Calculated properties

[diffusion Monte Carlo on cohesion (with LDA's fixed nodes)] NH₄HCO₂ (space group Pc): atomisation energy per atom calculated with diffusion QMC = 4.07 eV/atom
[diffusion Monte Carlo on cohesion (with LDA's fixed nodes)] icosahedral boron arsenide (B₆As): atomisation energy per atom calculated with diffusion QMC = 5.83 eV/atom
[diffusion Monte Carlo on cohesion (with LDA's fixed nodes)] SiF₄ (space group I4̄3m): atomisation energy per atom calculated with diffusion QMC = 5.13 eV/atom
[diffusion Monte Carlo on cohesion (with LDA's fixed nodes)] Sc₂CCl₂ (space group R3̄m): atomisation energy per atom calculated with diffusion QMC = 5.40 eV/atom